Simulation summary

[linear response in PBEsol] Cu₂TeSe (P4mm): electron-phonon coupling parameter λel-ph = 0.47
[HSE06] CsS₂O₄ (P2₁/c): computed Eg = 3.80 eV
[r²SCAN] MgMnSeS (Pna21): formation energy per atom = -1.29 eV atom⁻¹
[r²SCAN+rVV10] ThO(CO₃) (P6̄m2): crystallographic density Dx = 5.21 g/cm^3, energy of cohesion = 7.00 eV atom⁻¹
[r²SCAN] W2Si (I4/mcm): formation energy per atom = -0.14 eV atom⁻¹
[anisotropic Eliashberg theory in PBEsol] Hf4CN3 (Pm-3m): superconducting transition temperature from anisotropic Eliashberg theory = 3.4 K
[linear response in r²SCAN] PdAu2 (Immm): e-ph coupling parameter λ from the r²SCAN meta-GGA = 0.09
[r²SCAN] CaCuN (P4₂/mmc): crystallographic density Dx = 4.27 g/cm^3, decomposition energy (negative if stable) = -68 meV per atom
[r²SCAN] KRhO₂ (R3̄m): hole density-of-states effective mass = 21.14 m0, splitting between the top two valence bands at the VBM = 1.39 eV, smallest separation ΔE_min to the next band for near-edge hole states = 0.76 eV, ratio of the larger to the smaller of the average electron and hole effective masses = 6.35, max(⟨me*⟩, ⟨mh*⟩) = 8.02 m0
[PBEsol] Pt₂InAs (P6̄m2): volume = 18.7 Å3/atom
[r²SCAN+rVV10] Ca2NiIrN2 (P42/mnm): net magnetic moment μ = 0.00 μB/atom
[optB86b-vdW] Al₂Te₅ (C2/m): crystallographic density Dx = 5.12 g/cm^3, decomposition energy (negative if stable) = -12 meV per atom